First-principles data

Ga-Zn-O in the amorphous phase (Ga:Zn at. ratio 1:1), Zn atom (bonded to 4 O and 1 H; to 4 O without the defect; 1.90 Å from the defect) at an O vacancy holding one H (charge -1; as H on metal; the missing O was bonded to 2 Ga and 2 Zn; nearest metals Ga at 1.1 Å, Ga at 1.7 Å, Zn at 2.3 Å, Zn at 2.4 Å and Zn at 3.5 Å)
functional: r2SCAN meta-GGA
remark: not checked against measurements; a learned potential made the glass; metals trap two of the electrons; without the cell's charged background, about 0.2 eV higher per unit of positive charge; with the core hole its sign may differ
ΔEB(Zn 1s, initial state) with respect to the pristine-film Zn average: -0.15 eV
initial-state ΔBE(Zn 1s) vs. the same atom without the defect: -0.04 eV

[Ru(C₆H₅O₇)(H₂O)₃]⁻ in aqueous solution, octahedral, singlet, ligand bound by 1 alcohol OH and 2 carboxyl O, protonated at coordinated alcohol O; ligand, in any protonation state: citrate
functional: ωB97M-V/SMD//B3LYP-D4 with 12 explicit outer waters
remark: a structure keeps a stray imaginary mode
net IAO charge on the outer-sphere waters: -0.13 e

p(2×2) buckled-dimer reconstruction of clean Ge(100), band of the symmetric C-H stretch of CH3 bonded to Si (3 modes per cell) at the reacting site after the step SiMe3(NMe2) → SiMe3* + NMe2*, A_cell = 1.3 nm²
functional: rev-vdW-DF2
remark: not checked against measurements; the product may have lower forms
out-of-plane IR intensity per cell: 5.0 km/mol

C on O's site with added H near the interface of amorphous Al2O3 on amorphous InGaZn4O7, 1.9 Å into the amorphous InGaZn4O7 from interface 1
functional: HSE06 hybrid DFT
remark: one site in one model; a metastable level; the glass itself may hold the carrier; the passivant doesn't stay bonded at the defect; its depth differs with its charge; this method missed its lab check
defect level (+2/+1) above EV of a-InGaZn₄O₇: 1.69 eV

(Ca, Ti)-codoped Al₀.₆₇Sc₀.₃₃N in the rocksalt structure (4.17% and 4.17% of cation sites, respectively), unstressed, disorder represented by a single Al₂₈Sc₁₆Ti₂Ca₂N₄₈ quasirandom cell
functional: DFT-LDA
remark: the same calculation in r2SCAN+rVV10 missed its lab check
energy relative to the wurtzite phase: -7.6 meV per formula unit

WF₆ on the (001) face of fluorinated monoclinic ZrO₂ with 7.5 bridging F/nm², molecular adsorption, coverage 0.93 nm⁻²
functional: RPBE-D3//r2SCAN+rVV10
remark: not checked against measurements
binding energy to the surface (negative if bound): -0.21 eV

In-Zn-O in the amorphous phase (In:Zn at. ratio 2:1), O atom (bonded to 3 In and 1 Zn; 3.37 Å from the defect) at an O vacancy holding one H (charge +1; as H on metal; the missing O was bonded to 2 In and 2 Zn; nearest metals Zn at 1.8 Å, Zn at 2.0 Å, In at 2.1 Å, In at 3.0 Å and In at 3.7 Å)
functional: r2SCAN meta-GGA
remark: such values missed their lab check; a learned potential made the glass; includes a lasting rearrangement of the glass; the sign means little, as η is near 1
¹⁷O C_Q: 1.91 MHz
electric field gradient asymmetry parameter: 0.93

titanium disilicide [Cmcm, #63], Cl bound to the Si vacancy, lowest in energy of the symmetry-distinct Si sites
functional: r2SCAN meta-GGA
remark: not checked against measurements; includes the vacancy's move to another kind of site
log10 of the vacancy concentration per host atom required to trap 50% of the Cl at 100 °C: -60.9
log10 of the vacancy concentration per host atom required to trap 50% of the Cl at 400 °C: -34.3
log10 of the vacancy concentration per host atom required to trap 50% of the Cl at 800 °C: -21.9

Ir(111) covered by a quarter monolayer of fcc-hollow O in a (2×2) structure, band of the bend of CH bonded to two C, Ir and Pt (mixed with the rock of CH2 bonded to C and Ir; the 4th highest in wavenumber of 4 such; 2 modes per cell) at the reacting site after the step Pt(MeCp)Me3 → C9H15Pt* + H* (Pt(MeCp)Me3 dissociates at a C-H bond of the ring's methyl), A_cell = 1.0 nm²
functional: DFT (PBEsol)
remark: not checked against measurements; the product may have lower forms
out-of-plane IR intensity per cell: 83 km/mol

rutile germanium dioxide [P4₂/mnm, #136], Y incorporated on the Ge sublattice (Y_Ge), charge +1, spin 1, about C2v symmetry, nucleus: Ge with 6 O at 1.88 to 1.92 Å, 4.3 Å from the atom with the most spin, mean of 4 alike
functional: HSE06 hybrid DFT
remark: the isotropic part lacks core polarization
⁷³Ge hyperfine principal value A1 (ordered by increasing magnitude): 0.50 MHz
⁷³Ge hyperfine principal value A2 (ordered by magnitude): 0.67 MHz
principal ⁷³Ge HFCC of greatest magnitude: 0.68 MHz

near-interface V_N in a pseudomorphic Al₀.₂₅Ga₀.₇₅N/GaN(0001) heterostructure, 6.2 Å into the GaN from interface 2, the N face, (000-1), of GaN against Al0.25Ga0.75N, total charge +2, reaction: H in the N vacancy → the vacancy + H on a nearby anion
functional: r2SCAN meta-GGA
remark: one path at one site in one model; the products have a lower arrangement; not checked against measurements
back-reaction barrier, Eb,rev: 0.77 eV
reaction energy, ΔE: 1.53 eV

formation of H₂O and Ge(OGeH₃)₄ from H₂O₂ and Ge(GeH₃)(OGeH₃)₃ in aqueous solution, in pure water, 1 M undissociated molecules, continuum solvation only
functional: ωB97M-V/SMD//B3LYP-D4
remark: checked against only a few measurements
reaction Gibbs energy ΔrG at 25 °C: -367.7 kJ mol⁻¹
electronic energy of reaction: -380.4 kJ mol⁻¹

alpha-quartz silica [P3₂21, #154], B–P complex (B_Si–P_Si), net spin moment: 1 μB for charge +1, 0 μB for charge 0, metastable defect configuration for charge 0
functional: HISS
remark: such values missed their lab check
relaxation energy in charge state +1, from the equilibrium geometry of charge state 0: 1.34 eV
Huang–Rhys factor for lattice relaxation after the charge-state change 0 → +1, evaluated in charge state +1: 25
effective harmonic phonon energy of the q = +1 potential energy curve in the +1/0 configuration coordinate diagram: 46 meV
relaxation energy in charge state 0, from the equilibrium geometry of charge state +1: 1.98 eV
Huang–Rhys factor for lattice relaxation after the charge-state change +1 → 0, evaluated in charge state 0: 31
effective harmonic phonon energy of the q = 0 potential energy curve in the +1/0 configuration coordinate diagram: 59 meV

Tl-doped ZnO (P63mc, 6.25% of Zn sites substituted, 2.6×10²¹ cm⁻³), periodic charge-neutral doping, pristine r2SCAN lattice constants, SOC not included
functional: r2SCAN meta-GGA
remark: not checked against measurements; one dopant per cell can't show mixed charge states
number of delocalised electrons contributed per dopant: 1

tetragonal PbTiO₃(001) film (space group P4mm) between two short-circuited NbO₂-terminated SrNbO₃(001) electrodes, 17 cation planes thick, ending in PbO, cubic perovskite SrNbO3 strained to fit the film, started as one domain
functional: r2SCAN+rVV10
remark: not checked against measurements
principal strain ε_min of the electrode constrained to the film lattice (negative if compressive): -3.7 %
max. principal electrode strain for lattice matching to the film (tensile > 0): -3.7 %

N on O's site near the interface of amorphous HfO2 on amorphous In3GaZn2O8, 0.5 Å into the amorphous In3GaZn2O8 from interface 1, at a site bonded to 1 Ga + 1 Hf + 1 Zn
functional: HSE06 hybrid DFT
remark: one site in one model
net spin magnetic moment in charge state +5: 0.00 μB
shortest bond distance from the N atom, to a neighbouring O, charge state +5: 1.229 Å
partial charge of the nitrogen atom from intrinsic atomic orbitals, charge state +5: 0.32 e